Computed values

| Formula | Symmetry | Method | Calculated VBM–CBM gap [eV] |
|---|---|---|---|
| NaBiSe2 | R-3m | hybrid DFT (HSE06) | 1.68 |
| PH7ClF3 | P1 | hybrid DFT (HSE06) | 6.47 |
| Te7S2 | P-3m1 | r²SCAN+rVV10 | 0.00 |
| AgAs2 | C2/m | hybrid DFT (HSE06) | 0.00 |